crystal  space group  case  theory  average nearest-neighbor distance [angstrom]  extent of the slab's atomic coordinates along the surface normal [angstrom]  closest atom–atom distance [angstrom]
La₃GeS₂(112̄0) surface  P3̄m1  8.5 Å thick layer  r2SCAN  2.888  6.605  2.845